Si(100)-(2×1):H with one H per dimer Si atom, one impact of a neutral 50 eV Ar atom, incident at 75° from the normal, on a line that passes 1.98 Å from H 1.4 Å above the top and 1.01 Å from H 1.4 Å above the top, slab at 0 K, depths below the host's highest atom, negative above it by r²SCAN molecular dynamics (remark: one trajectory, not a mean) => instantaneous slab kinetic energy (t = 0.8 fs) 0.00 eV, instantaneous slab kinetic energy (t = 5 fs) 0.00 eV, instantaneous slab kinetic energy (t = 9.2 fs) 0.01 eV, instantaneous slab kinetic energy (t = 13.4 fs) 0.03 eV, instantaneous slab kinetic energy (t = 17.6 fs) 0.07 eV, instantaneous slab kinetic energy (t = 21.8 fs) 0.09 eV
F-exchanged α-quartz SiO2(0001) (9.7 geminal silanols per nm², 9.7 OH→F exchanges per nm²), one impact of a neutral 50 eV Ar atom, incident along the normal, aimed at a point 0.1 Å from the highest Si atom, on a line that passes 0.91 Å from F 1.3 Å above the top and 0.10 Å from Si at the top, slab at 0 K, depths below the host's highest atom, negative above it by r²SCAN molecular dynamics (remark: one trajectory, not a mean) => instantaneous slab kinetic energy (t = 25.9 fs) 24.22 eV, instantaneous slab kinetic energy (t = 38 fs) 25.67 eV, instantaneous slab kinetic energy (t = 66.5 fs) 16.39 eV, instantaneous slab kinetic energy (t = 137.9 fs) 17.19 eV, instantaneous slab kinetic energy (t = 200.6 fs) 14.95 eV, instantaneous slab kinetic energy (t = 264.7 fs) 13.57 eV